[r2SCAN] O vacancy in a-Ga2O3, 180-atom sample no. 3, Fermi level at the conduction band minimum, against ½O2 (remark: a learned potential made the glass; not checked against measurements): E_f + Em (lowest formation energy, long-range migration barrier), q = +2 = 4.79 eV
[optB88-vdW//r2SCAN+rVV10] amorphous SiO2 with 4.1 OH per nm², reaction O-H* + RuO4 → O-RuO3(OH)* at a full inhibitor layer of pivalic acid (bound by tBuCOOH + OH* → C5H9O2* + H2O; 2.8 per nm²), less one molecule per cell,, 1.45 nm² cell (remark: not checked against measurements; one patch of a glass that a learned potential made; the slab has a lower form): ΔE‡ relative to the separated reactants = 0.74 eV, transition-state energy relative to the adsorbed state = 1.40 eV, inhibitor-induced shift in transition-state energy (inhibited minus uninhibited surface, each at its best site) = 0.20 eV, reaction energy to the adsorbed products, relative to the separated reactants = 0.52 eV
[r2SCAN+rVV10] initially bare Al(111), after adsorbing 4.8 H per nm², 0.83 nm² cell (remark: a rebuilt layer, which a real surface needn't reach; from a provisional projection): average H–Al ICOHP of added H bonded to 2 Al = -3.01 eV, average covalent bond order ICOBI between H and Al for newly added H bonded to 2 Al = 0.41
[r2SCAN+rVV10] a free-standing (111) film of 5 cation layers cut from polar orthorhombic (Pca21) ZrO2, polar axis c, with 1 × (3 O replaced by 2 N) on each face per 46 Å² cell (remark: not checked against measurements; includes the effect of the field from its faces' net charge; it may have no barrier to the lower form; only metastable): excess energy normalised to surface area, averaged over both sides, taking the crystal and free NH3 and H2O at 0 K as zero = 3.420 J m-2, total energy referenced to the monoclinic (P21/c) bulk crystal and isolated NH3 and H2O at T = 0 K = 1011.5 meV per cation, formation energy from the clean slab per 2 N substituted for 3 O (NH3 consumed, H2O released, negative if exothermic) = 5.230 eV, E_rel with respect to the lowest minimum located for this film = 4 meV per cation